compound, symmetry, case, method, remark, result
amorphous gallium-zinc oxide (2:1 Ga:Zn), -, "Ga atom (neighbours O at 1.84, 1.85, 1.86, 1.99 and 2.16 Å; nearest metal Zn at 2.98 Å; 4.64 Å from the defect) at an O vacancy (charge +1; the missing O was bonded to 3 Ga; nearest metals Ga at 1.6 Å, Ga at 2.1 Å, Ga at 2.2 Å, Ga at 3.1 Å and Zn at 3.3 Å)", HSE06 on r2SCAN geometries, not checked against measurements; a learned potential made the glass; this method's Ga and In couplings were 30 to 70% too small in two measured radicals; the isotropic part lacks core polarization; this form is never the stable one in HSE06, Ga-69 isotropic HFCC 32.2 MHz; ⁶⁹Ga principal hyperfine coupling (smallest in magnitude) 29.9 MHz; intermediate-magnitude principal value of the ⁶⁹Ga hyperfine tensor 30.3 MHz; ⁶⁹Ga HFC tensor principal value of greatest magnitude 36.4 MHz
SiF4 adsorbed on bare β-Si3N4(0001), -, "coverage 0.67 per nm², intact", r2SCAN+rVV10, "partly dissociated, with a bond stretched by over 18%; the surface is metastable, as it has a lower form; at best metastable, as a reacted form is lower in r2SCAN+rVV10", "Q_Bader(adsorbate), net -0.14 e; ΔE_vac on adsorption 0.00 eV"
aqueous [Ba(C4H4O6)(H2O)6], -, "tricapped trigonal prismatic, singlet, ligand bound by 2 alcohol OH and 1 carboxyl O, protonated at coordinated alcohol O ×2; ligand, in any protonation state: L-tartrate", ωB97M-V/SMD//B3LYP-D4 with 12 explicit outer waters, -, net intrinsic atomic orbital charge of the outer-sphere water molecules -0.02 e
BN, F-43m, "Cl dopant on a N site, neutral defects at 1e20 cm⁻³", PBEsol (partly with r2SCAN force constants) + T-matrix and Boltzmann transport, "the same calculation in r2SCAN missed its lab check; from a small supercell, whose images affect the defect strongly", "thermal conductivity (lattice part, 200 K) 711 W/m·K; thermal conductivity (lattice part, 400 K) 279 W/m·K; thermal conductivity (lattice part, 600 K) 224 W/m·K"
a-InGaZnO4 obtained at a quenching rate of 3 K ps⁻¹, -, "O atom (bonded to 1 In, 1 Ga and 1 Zn; 3.42 Å from the defect) at interstitial H (charge -1; as a hydroxyl; nearest metals Ga at 2.4 Å, Zn at 2.4 Å, In at 2.5 Å, In at 2.8 Å and Ga at 3.3 Å)", DFT-r2SCAN, "not checked against measurements; a learned potential made the glass; it may ionize in a larger cell; metals trap two of the electrons, and in HSE06 such forms are almost never as stable as charge +1; includes a lasting rearrangement of the glass; without the cell's charged background, about 0.2 eV higher per unit of positive charge; with the core hole its sign may differ", "O 1s BE shift (initial state only) vs. mean O BE of the defect-free film 0.47 eV; O 1s binding energy shift in the initial-state approximation, relative to the same atom without the defect -0.05 eV"
amorphous indium-zinc oxide (5:1 In:Zn), -, "Zn atom (neighbours O at 1.94, 2.04, 2.11 and 2.43 Å; H at 1.75 Å; nearest metal In at 3.07 Å; 1.75 Å from the defect) at an O vacancy with one H 3.4 Å away (charge -1; as H on metal; the missing O was bonded to 3 In and 1 Zn; the metals nearest to the vacant site are In at 1.7 Å, In at 2.0 Å, In at 2.4 Å, In at 2.5 Å and Zn at 3.7 Å)", DFT-r2SCAN, "not checked against measurements; a learned potential made the glass; the structure isn't a minimum in HSE06; it may ionize in a larger cell; metals trap two of the electrons, and in HSE06 such forms are almost never as stable as charge +1; without the cell's charged background, about 0.2 eV higher per unit of positive charge; with the core hole its sign may differ", "Zn 1s BE shift (initial state only) vs. mean Zn BE of the defect-free film 0.74 eV; Zn 1s binding energy shift in the initial-state approximation, relative to the same atom without the defect 0.44 eV"
amorphous In-Ga-Zn-O (In:Ga:Zn = 3:1:1), -, "In atom (bonded to 6 O at 2.10 to 2.35 Å), non-defective cell, melt-quench realization 8", DFT-r2SCAN, "such values missed their lab check, which had only other elements; a learned potential made the glass", QCC C_Q for In-115 -197 MHz; EFG tensor asymmetry 0.69
reaction Ti(N(CH3)2)2Cl2* → Ti(N(CH3)2)Cl2* + N(CH3)2* on Si-terminated C54-TiSi2(111) precovered with 7.3 CH3 per nm², -, supercell area of 1.36 nm², rev-vdW-DF2, "the layer has a lower arrangement that the search missed; the surface itself rearranges; counts from the reactant's rearranged layer; the top may be too high, as its layer is in a higher form than the reactant's; may include a further rebuilding of the surface; a lower path, on which other bonds change too, may exist", "dTS(Ti-N), breaking bond 3.27 Å; absolute value of the transition-state imaginary frequency, frozen slab 18 cm-1; net charge on the adsorbate at the saddle point (Bader partitioning) -0.54 e; E_ZPE(TS) − E_ZPE(IS) 0.06 eV"
a-HfO2 terminated by OH at an areal density of 6.7 nm⁻², -, "band of the rock of CH3 bonded to Si (the highest in wavenumber of 3 such; 3 modes per cell) at the reacting site after the step O-H* + SiMe3(NMe2) → O-SiMe3* + HNMe2, 1.2 nm² surface cell", DFT-PBEsol, "not checked against measurements; one small patch, and a learned potential made the glass; the product may have lower forms; rough, from few k-points", per-cell infrared absorption intensity summed over x and y in the surface plane 210 km/mol
"Cd-Te hydrolysis TS in water, Cd(OH)(H2O)2-TeH cluster model of CdTe", -, "3 further explicit waters, in pure water, hydrolysis; at this point: Cd-Te breaks", ωB97M-V/SMD//B3LYP-D4, -, Cd-Te Wiberg bond order (bond to the leaving group) 0.04; net atomic charge of the cadmium centre from intrinsic atomic orbitals 1.56 e; charge of the departing Te atom in the intrinsic atomic orbital basis -0.78 e
the reaction Ru(C6H6)(tmm)* → Ru(tmm)* + C6H6* on Ru(0001) precovered with 10.1 H per nm², -, "1.59 nm² cell, tmm: trimethylenemethane", harmonic transition-state theory on optB88-vdW//rev-vdW-DF2, "the same calculation in rev-vdW-DF2 missed its lab check on clean surfaces' barriers; the search may have missed a lower arrangement of the layer; any barrier to entering the layer is left out; DFT didn't follow the whole path; may be too fast, as any rise to the separated fragments isn't counted", "log10 γ (reaction probability per gas-phase collision with the surface, no blocking by the layer, 300 °C) -0.7"
YF3(010), -, "ligand transfer F* + Sn(acac)2 → acac* + SnF(acac), which hands acac to a top Y atom (originally bonded to 8 F), 1.66 nm² supercell", rev-vdW-DF2//r2SCAN+rVV10, r2SCAN+rVV10 missed its lab check on barriers; a lower path may exist; a more strongly bound state lies off this path, "effective activation energy Ea,eff (largest uphill climb from any state to a later one, desorption included) 1.11 eV"